Simulation summary

β-Si3N4 (space group P63/m), Cr on Si's site, charge +1, spin 1/2, about Cs symmetry, nucleus: N with 2 Si at 1.76 Å and 1 Cr at 1.79 Å, 1.79 Å from the atom with the most spin
functional: PBEsol on HSE06 geometries
isotropic ¹⁴N hfcc: -2.98 MHz
axial part b of the ¹⁴N hyperfine interaction (A∥ = a_iso + 2b): 3.49 MHz
quadrupolar coupling constant CQ for nitrogen-14: -1.39 MHz
site spin magnetisation (Voronoi-cell integration): 0.056 electrons